Formula; System; Method; Remark; Reaction energy (each species adsorbed separately) [eV]
reaction Ru(hfac)2* + O* → Ru(hfac)* + CF3C(O)2CHC(CF3)O* on Ru(0001); hfac: hexafluoroacetylacetonate; optB88-vdW//rev-vdW-DF2; this method puts whole depositions too far uphill; 1.62